Formula & Symmetry & System & Method & Remark & Strain energy per atom [meV atom⁻¹] & Half-trace of the in-plane stress tensor (compression negative) [GPa] \\
\hline
Cs$_{2}$MoF$_{5}$ & P4/mmm & -1.5% biaxial strain in the (001) plane & PET-OMat-S (machine-learned potential) & not the ground state & 1.185 & -0.529 \\
ordered Sn$_{0.5}$Ge$_{0.25}$Si$_{0.25}$ & Fmm2 & -1% biaxial strain in the (100) plane & GFN1-xTB (tight binding) & doubtful: it relaxed to a cell whose proportions differ from the given one's by over 8% & 0.595 & -0.330 \\